{"formula": "Nb2AsTe2", "sg": "R-3m, No. 166", "xc": "r2SCAN+rVV10", "magnetic moment per atom [μB per atom]": 0.00}
{"formula": "ZnMn3O4", "sg": "P3m1", "xc": "r2SCAN+U", "magnetic moment per atom [μB per atom]": 0.00}
{"formula": "AlF3", "sg": "P6/mmm, No. 191", "xc": "r²SCAN", "magnetic moment per atom [μB per atom]": 0.00}
{"formula": "LiCrVF6", "sg": "P-31c, No. 163", "xc": "HSE", "magnetic moment per atom [μB per atom]": 0.67}
{"formula": "MnV2O7", "sg": "P63/m, No. 176", "xc": "r2SCAN+U", "magnetic moment per atom [μB per atom]": 0.00}
{"formula": "LuInF6", "sg": "R-3, No. 148", "xc": "r2SCAN+U", "magnetic moment per atom [μB per atom]": 0.00}
{"formula": "SrBiCuS3", "sg": "Pmmn, No. 59", "xc": "r²SCAN", "magnetic moment per atom [μB per atom]": 0.00}
{"formula": "Ag2MnO2", "sg": "R-3m, No. 166", "xc": "r²SCAN", "magnetic moment per atom [μB per atom]": 0.00}